DFT results

As2Te2S (P21/c, no. 14) by r2SCAN+rVV10 → static dielectric constant 15
K2Be3SiAs4 (C222, no. 21) by r2SCAN → static dielectric constant 12